NaSbSe2 (R-3m, No. 166), -1.5% (11-20) biaxial strain | Hartree-Fock | atomic volume: 27.2 Å3/atom
CoNi5 (P4/mmm), +1.6% uniaxial strain along [110] | HSE03 (remark: doubtful: the cell isn't fully relaxed) | atomic volume: 11.3 Å3/atom